DFT results

Q: What does PBEsol ΔSCF on r2SCAN+rVV10 geometries give for a C atom (in C5HF6O2; bonded to O and 2 C; one of 2 alike) of reacted hexafluoroacetylacetone (enol) (split into C5HF6O2 (on Si) and H (on O)) on dehydrated a-SiO2 (strained, exposed Si sites, 1.4 free OH nm⁻²) (coverage 0.69 per nm²) (remark: not checked against measurements; one small patch, and a learned potential made the glass; the surface is metastable, as it has a lower form; other products may be lower)?
A: The core-level C 1s binding-energy shift (relative to C bonded to O and 2 C in gaseous Hhfac, a mean over 2 such atoms) is -0.66 eV.

Task: estimate the PBEsol ΔSCF on r2SCAN+rVV10 geometries result for a C atom (bonded to 3 H and N; one of 6 alike) of intact adsorbed HfCp(NMe2)3 on amorphous HfO2 surface at a coverage of 6.7 OH per nm² (coverage 0.84 per nm²) (remark: not checked against measurements; one small patch, and a learned potential made the glass; at best metastable, as a reacted form is lower; a bond of the surface opens).
Answer: core-level C 1s binding-energy shift (relative to C bonded to 3 H and N in gaseous HfCp(NMe2)3) -0.59 eV

Task: estimate the RPBE ΔSCF on r2SCAN+rVV10 geometries result for a C atom (in C11H24HfN3, which has no bond to the surface; bonded to 3 H and N; one of 6 alike) of reacted HfCp(NMe2)3 (turned into C11H24HfN3 (with H from the slab, with no bond to the surface)) on O/TiN(111) (1 ML in bulk-continuation N sites, 1/3 of the O present as OH) (coverage 0.62 per nm²) (remark: not checked against measurements; an idealized termination; other products may be lower; the hole is probably overscreened in this small cell; a charge-transfer final state, so the main line may lie higher).
Answer: core-level C 1s binding-energy shift (relative to C bonded to 3 H and N in gaseous HfCp(NMe2)3, after adding the adsorbate-free surface's work function) -0.10 eV

Task: estimate the r2SCAN ΔSCF on r2SCAN+rVV10 geometries result for a C atom (in C7H9Ru; bonded to H, 2 C and Ru; one of 4 alike) of the adsorbed product of the step N-H* + Ru(EtCp)2 → N-Ru(EtCp)* + EtCpH on β-Si3N4(0001) termination carrying 6.0 NH2 + 6.0 NH per nm² (coverage 0.67 per nm²) (remark: not checked against measurements; the product may have lower forms).
Answer: core-level C 1s binding-energy shift (relative to C bonded to H, 2 C and Ru in gaseous Ru(EtCp)2, the lower in binding energy of 2 such) -1.15 eV, initial-state part of the C 1s shift (relative to C bonded to H, 2 C and Ru in gaseous Ru(EtCp)2, the lower in binding energy of 2 such) -0.29 eV and final-state (screening) part of the C 1s shift (relative to C bonded to H, 2 C and Ru in gaseous Ru(EtCp)2, the lower in binding energy of 2 such) -0.86 eV

Task: estimate the r2SCAN ΔSCF on r2SCAN+rVV10 geometries result for a C atom (in CO; bonded to O, and to O and Ir of the surface) of reacted dicobalt hexacarbonyl tert-butylacetylene (split into C10H10Co2O4 (on Ir), CO (on Ir and O) and CO2 (with O from the slab, with no bond to the surface)) on Ir(111)-(2×2)-O (θ = 1/4, fcc sites) (coverage 0.98 per nm²) (remark: not checked against measurements; other products may be lower).
Answer: core-level C 1s binding-energy shift (relative to C bonded to O and Co in gaseous CCTBA, a mean over 6 such atoms, after adding the adsorbate-free surface's work function) -1.32 eV, initial-state part of the C 1s shift (relative to C bonded to O and Co in gaseous CCTBA, a mean over 6 such atoms, after adding the adsorbate-free surface's work function) 0.99 eV and final-state (screening) part of the C 1s shift (relative to C bonded to O and Co in gaseous CCTBA, a mean over 6 such atoms, after adding the adsorbate-free surface's work function) -2.31 eV

Q: What does PBEsol ΔSCF on r2SCAN+rVV10 geometries give for a C atom (in C2H6N; bonded to 3 H and N; one of 4 alike) of the adsorbed product of the step Ti(NMe2)3* → Ti(NMe2)2* + NMe2* (earlier: Ti(NMe2)4 dissociates at its bond to NMe2) on clean Mo(110) (coverage 0.89 per nm²) (remark: not checked against measurements; the product may have lower forms)?
A: The core-level C 1s binding-energy shift (relative to C bonded to 3 H and N in gaseous Ti(NMe2)4, a mean over 8 such atoms, after adding the adsorbate-free surface's work function) is -0.65 eV.

Task: estimate the PBEsol ΔSCF on r2SCAN+rVV10 geometries result for a C atom (bonded to H and 2 C, and to Cu of the surface; one of 5 alike) of intact adsorbed aniline on clean Cu(100) (coverage 0.99 per nm²) (remark: not checked against measurements).
Answer: core-level C 1s binding-energy shift (relative to C bonded to H and 2 C in gaseous aniline, a mean over 5 such atoms, after adding the adsorbate-free surface's work function) -0.53 eV

Q: What does r2SCAN ΔSCF on r2SCAN+rVV10 geometries give for a C atom (in C2H6Pt; bonded to 3 H and Pt) of reacted Pt(MeCp)Me3 (split into C2H6Pt (on Ni and Si), C6H7 (on Ni and Si) and CH3 (on Si)) on clean NiSi(010) surface (indexed in Pnma with b as the shortest axis) (coverage 0.89 per nm²) (remark: not checked against measurements; the thin slab distorts; the surface is metastable, as it has a lower form; other products may be lower)?
A: The core-level C 1s binding-energy shift (relative to C bonded to 3 H and Pt in gaseous Pt(MeCp)Me3, after adding the adsorbate-free surface's work function) is -1.14 eV, the initial-state part of the C 1s shift (relative to C bonded to 3 H and Pt in gaseous Pt(MeCp)Me3, after adding the adsorbate-free surface's work function) is 0.84 eV and the final-state (screening) part of the C 1s shift (relative to C bonded to 3 H and Pt in gaseous Pt(MeCp)Me3, after adding the adsorbate-free surface's work function) is -1.98 eV.